compound, symmetry, system, functional, remark, total spin population on the As atoms [electrons], total spin population on the Ga atoms [electrons]
zinc-blende GaAs, F-43m, "missing gallium atom, charge -2, spin 1/2, about C3v symmetry", HSE06, sensitive to the k-mesh, 0.87, 0.13